Calculated properties

According to GGA-PBE, monoclinic Y$_{4}$Bi$_{2}$NbSbO$_{14}$ (space group No. 12) (remark: doubtful: the cell and its end members may not have kept one structure) has an energy of mixing from Y2BiSbO7 and Y2BiNbO7 in the Imma structure of -1.164 meV/atom.